[r²SCAN] Au2RuO3 (P2_1/c, no. 14): maximum atomic magnetic moment μ_max = 0.92 Bohr magnetons, net magnetization = 0.00 T, absolute DOS spin polarization at E_F = 0.00 %, E(lowest non-FM order) − E(FM) = -44 meV per magnetic atom